Computed values

formula  system  functional  WBI(Si–C_leaving)  IAO net charge q(Si) of the central atom [e]  IAO charge on the leaving C [e]  Si-O Wiberg bond order (forming bond)
the first transition state in the aqueous cleavage of the Si-C bond of Si(OH)3-CH2F (a cluster model of a low-k film, as made or after a plasma) by water  3 further explicit waters, in pure water, associative path; at this point: Si-O forms and 2 H transfers  ωB97M-V/SMD//B3LYP-D4  0.70  1.77  -0.39  0.49